First-principles data

PBEsol, quasi-harmonic to first order gives NaTbTl<sub>4</sub>Pb<sub>2</sub> (I4/mmm, tetragonal) an average linear thermal expansion coefficient at 300 K (PBEsol) of 24.6 ×10⁻⁶ K⁻¹, a PBEsol Grüneisen parameter γ at 300 K of 2.09 and an isochoric thermal pressure coefficient at 300 K calculated with the PBEsol functional of 3.22 MPa/K.